Simulation summary

| Formula | Symmetry | Case | Theory | E<sub>b</sub> (E<sub>F</sub> at midgap, positive = bound) [eV] | E<sub>b</sub> (neutral pair from neutral constituents, positive = bound) [eV] |
|---|---|---|---|---|---|
| monoclinic HfO2 | P21/c | Si on Hf's site next to Ti on Hf's site | HSE06 | 0.30 | 0.30 |